Ga replacing Hf near the interface of an amorphous HfO₂ layer on amorphous InGa₃Zn₂O₈, interface 1, depth 1.9 Å into a-HfO₂, 6 oxygen neighbors
functional: hybrid DFT (HSE06)
remark: one site in one model; this method missed its lab check
isotropic O-17 hyperfine coupling constant of the atom with the largest spin density, charge state 0: -47.7 MHz